First-principles data

Calculations on Ni substituting for Pd in SrPdIn4 in P21/m (1 in 4) with DFT-r2SCAN yield an energy of substitution of 1.0 eV. With SOGGA, we obtain for the (100) facet of AlNiW in Cmmm (8.1 Å film) a theoretical Eg of 0.0 eV. With HISS+SOC, we obtain for a two-dimensional structure of BrCl2Tl in Cm (2 layers) a theoretical minimum direct band gap of 3.256 eV. With DFT-PBEsol, we obtain for the (0001) facet of Au6CuSn12 in R-3 (7.6 Å film) a theoretical Eg of 0.0 eV. Calculations on Pd2PrSi2 in I4/mmm with DFT-HSE06 (remark: not the ground state) yield a magnetization M of 0.4 μB/atom. Calculations on ordered Cd0.5Zn0.5Se0.875Te0.125 in P3m1 with PET-OMat-S (machine-learned potential) yield a G_Hill of 17.93 GPa, a Young's modulus (Voigt–Reuss–Hill average) of 47.63 GPa, an elastic stiffness coefficient c11 of 67.88 GPa, an elastic stiffness coefficient c12 of 34.28 GPa, an elastic stiffness coefficient c13 of 30.99 GPa and an elastic stiffness coefficient c33 of 90.42 GPa. With DFT-r2SCAN, we obtain for a neutral Sc-on-Pt antisite (site 1 of 3) in La2ScPt4Al3 in P-4m2 (30-atom cell) a N(E) within ~0.4 eV of EF of 0.705 states/eV per atom. With DFT (LDA), we obtain for the (10-10) facet of Al3MnSc3Si2 in P-62m (22.8 Å film) (remark: not the ground state; doubtful: it includes the strain energy of another functional's geometry) a surface formation energy of 1.9 J m-2. Calculations on a neutral O interstitial in Mg2Ru2P in C2/m (30-atom cell, from the pure elements) with MACE-MPA-0 (machine-learned potential) yield an E_f of -1.9 eV. With DFT-PBEsol, we obtain for a neutral Pt vacancy in Pt2BiSb in P-6m2 (32-atom cell) a N(E) within ~0.4 eV of EF of 0.498 states/eV per atom. Calculations on BaGa2Te4 in Cccm with vdW-DF3-opt2 yield a mean atomic volume of 35 Å^3/atom. With r²SCAN+SOC, we obtain for Pb on the Sn site (PbSn) in La2SnY in P4/mmm (12.5% Pb) a N(E) within ~0.4 eV of EF of 1.161 states/eV per atom.